At the harmonic transition-state theory on rev-vdW-DF2 level, CH2CO(ads) → CHCO(ads) + H(ads) on the Mo(110) surface (remark: this method missed its lab check on barriers) shows a log10(kf/s⁻¹) at 200 °C of 8.6, a log10(kf/s⁻¹) at 300 °C of 9.4, a log10(kf/s⁻¹) at 400 °C of 10.0, a log10 of the reverse reaction rate per site in s⁻¹ at unit coverages and 300 °C of 3.1 and a log10 of the reactive sticking coefficient at 300 °C of 0.0.

At the DD-RSH-CAM level, Mo on B's site in Al7BN8 in Cm (an ordered alloy) (remark: less sure for a partly filled d or f shell) shows a triple donor level (+3/+2) above Ev of 1.19 eV, a triple donor level (+3/+2) below Ec of 4.72 eV, a double donor level (+2/+1) above Ev of 1.70 eV, a double donor level (+2/+1) below Ec of 4.22 eV, a donor level (+1/0) above Ev of 3.72 eV and a donor level (+1/0) below Ec of 2.20 eV.

According to B2GP-PLYP-D3(BJ)//ωB97X-D3(BJ), the dissociation of SiHClBrI into SiClBrI and H in the gas phase (remark: not checked against measurements) has a dissociation energy at 0 K of 3.60 eV.

According to RPBE//rev-vdW-DF2, the reaction BBB* → B2* + B* on Co/Si-terminated CoSi(100) (remark: the surface itself rearranges; an adsorbed atom has sunk below the surface; the saddle has no imaginary mode on a rigid slab) has an activation energy from the adsorbed reactant of 1.07 eV.